First-principles data

## SrBaAs4O12 [P2/m]
PBEsol results
hole eff. mass (directional harmonic avg.): 2.410 m0

## Mg2SSe [P3m1], under 6 GPa
BLYP results
hole eff. mass (directional harmonic avg.): 0.687 m0

## AlScPAs [Cc]
PBEsol results
hole eff. mass (directional harmonic avg.): 1.140 m0

## Sr2BaP2O8 [R-3m], (0001) biaxial strain, ε∥ = +4.5%, ε⊥ = 0
PBE results
hole eff. mass (directional harmonic avg.): 2.411 m0
E_strain: 25.31 meV per atom
half-trace of the in-plane stress tensor (compression negative): 6.079 GPa

## YGaAl2N4 [Pm]
LDA results
hole eff. mass (directional harmonic avg.): 2.349 m0

## InGaAl2P4 [P3m1]
PBEsol results
hole eff. mass (directional harmonic avg.): 0.321 m0

## Ga4ScYN6 [Cm], -0.8% biaxial strain parallel to (100)
LDA results
remark: doubtful
hole eff. mass (directional harmonic avg.): 2.238 m0

## Ga2InScO6 [R3], (0001) biaxial strain, ε∥ = +1.5%, ε⊥ = 0
r2SCAN results
remark: doubtful
hole eff. mass (directional harmonic avg.): 2.157 m0